DFT results

| Crystal | Symmetry | System | Functional | Remark | Result |
|---|---|---|---|---|---|
| Li2MgNi3H9 | P-3m1 | -3% biaxial strain in the (0001) plane | HSE06 | - | D(E) averaged from about 0.4 eV below to about 0.4 eV above EF 0.103 states/eV per atom |
| Ag12NiIn3 | P4/mmm | -2.4% strain applied along the [001] axis | r²SCAN | - | D(E) averaged from about 0.4 eV below to about 0.4 eV above EF 0.351 states/eV per atom; energy relative to the unstrained structure 0.926 meV/atom; stress along the uniaxial loading direction (positive for tension) -0.517 GPa |
| InSb | Cmcm | under an applied pressure of 2 GPa | HSE06 | - | D(E) averaged from about 0.4 eV below to about 0.4 eV above EF 0.284 states/eV per atom |
| TiTa2VS8 | P2/m | - | LDA | - | D(E) averaged from about 0.4 eV below to about 0.4 eV above EF 0.554 states/eV per atom; spin polarization around the Fermi energy 13.46 %; largest local spin magnetic moment μ_spin 0.926 μB |
| Sn3Nb2SSe9 | P3m1 | - | rev-vdW-DF2 | - | D(E) averaged from about 0.4 eV below to about 0.4 eV above EF 0.321 states/eV per atom |
| Pb3Si4C2Ge5 | R3m | on the lattice of Sn3Si4C2Ge5 | rSCAN | - | D(E) averaged from about 0.4 eV below to about 0.4 eV above EF 0.167 states/eV per atom |
| Co2Al5 | P63/mmc | - | r²SCAN | - | D(E) averaged from about 0.4 eV below to about 0.4 eV above EF 0.255 states/eV per atom |
| NaGe6 | Cmcm | - | HSE06 | - | D(E) averaged from about 0.4 eV below to about 0.4 eV above EF 0.267 states/eV per atom |
| In5AlP3Sb3 | Amm2 | - | r²SCAN | - | D(E) averaged from about 0.4 eV below to about 0.4 eV above EF 0.338 states/eV per atom |
| Hf2V6SiGe3 | C2 | - | OFR2 | - | D(E) averaged from about 0.4 eV below to about 0.4 eV above EF 0.856 states/eV per atom |
| Pt7Ni4 | P-1 | ε_biax = +1% in the (010) plane | PBEsol | - | D(E) averaged from about 0.4 eV below to about 0.4 eV above EF 1.492 states/eV per atom; spin polarization around the Fermi energy -33.77 %; largest local spin magnetic moment μ_spin 0.747 μB; energy relative to the unstrained structure 2.841 meV/atom; average in-plane normal stress (+ tensile, − compressive) 3.502 GPa |
| Sb4MnSe8 | R-3m | ε_biax = +0.8% in the (0001) plane | MS0 | - | D(E) averaged from about 0.4 eV below to about 0.4 eV above EF 0.379 states/eV per atom; spin polarization around the Fermi energy 10.32 %; largest local spin magnetic moment μ_spin 4.109 μB |
| Nb10Pb7 | P-31m | biaxially strained by -2.4% in the (0001) plane, cell otherwise fixed | r²SCAN | - | D(E) averaged from about 0.4 eV below to about 0.4 eV above EF 0.595 states/eV per atom; energy relative to the unstrained structure 23.52 meV/atom; average in-plane normal stress (+ tensile, − compressive) -7.911 GPa |
| Ba2Ir3O8 | C2/m | biaxially strained by +2.4% in the (001) plane, cell otherwise fixed | PBEsol | doubtful: the average over energy may be far from the value at the Fermi level itself, and can even change the other way | D(E) averaged from about 0.4 eV below to about 0.4 eV above EF 0.473 states/eV per atom |
| Nb3TiSi2Sn2 | P3m1 | - | AM05 | - | D(E) averaged from about 0.4 eV below to about 0.4 eV above EF 0.527 states/eV per atom |
| TaNb3S8 | Imm2 | at 1.5 GPa | r²SCAN+D3(BJ) | - | D(E) averaged from about 0.4 eV below to about 0.4 eV above EF 0.646 states/eV per atom |